According to ωB97M-V/SMD//B3LYP-D4, the aqueous cleavage of the Si-N bond of Si(OH)2F-NHSiH3 (a cluster model of silicon nitride) by HF2⁻ (3 further explicit waters, etchant at 1 mol/L, associative path) (remark: this method missed its lab check; the change with temperature is unreliable; ωB97M-V's Si-N barriers are far below those from measured etch rates) has a Gibbs free energy barrier at 80 °C (largest rise from the reactants or any preceding minimum) of 47.4 kJ mol⁻¹ and a lg(k/s⁻¹) per bond from Eyring theory at 80 °C and c(etchant) = 1 mol/L of 5.9. According to ωB97M-V/SMD//B3LYP-D4, the aqueous cleavage of the Si-Br bond of SiH2(SiH3)-Br (a cluster model of silicon after a halogen's etch) by HF (3 further explicit waters, etchant at 1 mol/L, associative path) (remark: this method missed its lab check; the change with temperature is unreliable; rough, as its top isn't a saddle) has a Gibbs free energy barrier at 80 °C (largest rise from the reactants or any preceding minimum) of 37.5 kJ mol⁻¹ and a lg(k/s⁻¹) per bond from Eyring theory at 80 °C and c(etchant) = 1 mol/L of 7.3. According to ωB97M-V/SMD//B3LYP-D4, the Ge(SiH₃)₃-H + H₂O₂ reaction (aqueous Ge-H oxidation, cluster model of SiGe) (one-step oxidation, [etchant] = 1 M, 3 extra explicit H2O) (remark: this method missed its lab check; the change with temperature is unreliable; B3LYP-D4 and ωB97M-V disagree, so the saddle may be misplaced; probably too high, as this functional overestimates saddles with a long O-O bond; ωB97M-V's barriers for Ge and SiGe are far above those from measured etch rates) has a Gibbs free energy barrier at 80 °C (largest rise from the reactants or any preceding minimum) of 171.3 kJ mol⁻¹ and a lg(k/s⁻¹) per bond from Eyring theory at 80 °C and c(etchant) = 1 mol/L of -12.5. According to ωB97M-V/SMD//B3LYP-D4, the Ge-Si bond-breaking step in wet etching of SiGe (modeled by the Ge(SiH₃)₂F-SiH₃ cluster) by liquid water (associative pathway in pure water, 3 extra explicit H2O) (remark: this method missed its lab check; the change with temperature is unreliable; ωB97M-V's barriers for Ge and SiGe are far above those from measured etch rates) has a Gibbs free energy barrier at 80 °C (largest rise from the reactants or any preceding minimum) of 175.0 kJ mol⁻¹, a log10 k (Eyring, per bond, k in s⁻¹, 80 °C, pure water) of -13.0, a Gibbs free energy barrier at 160 °C (largest rise from the reactants or any preceding minimum) of 187.8 kJ mol⁻¹ and a log10 k (Eyring, per bond, k in s⁻¹, 160 °C, pure water) of -9.7.